First-principles data

compound & symmetry & system & theory & eQV_zz/h at the ¹⁷O nucleus [MHz] & site spin magnetisation (Voronoi-cell integration) [electrons] \\
\hline
monoclinic HfO2 & P21/c & Ca on Hf's site next to N on O's site, charge +2, spin 1/2, on the O site with 3 Hf at a mean 2.08 Å, about C1 symmetry, nucleus: O with 3 Hf at 2.05 to 2.12 Å, 2.59 Å from the atom with the most spin & r²SCAN on HSE06 geometries & -0.86 & 0.023 \\
ordered Hf$_{0.5}$Zr$_{0.5}$O$_2$ & Pc, No. 7 & tantalum dopant on a hafnium site ($\mathrm{Ta_{Hf}}$), polar orthorhombic phase, Hf and Zr in alternate (001) planes, charge -1, spin 1, about C1 symmetry, nucleus: O with 2 Zr at 2.03 to 2.17 Å and 1 Hf at 2.10 Å, 3.57 Å from the atom with the most spin & r²SCAN on HSE06 geometries & 1.32 & 0.026 \\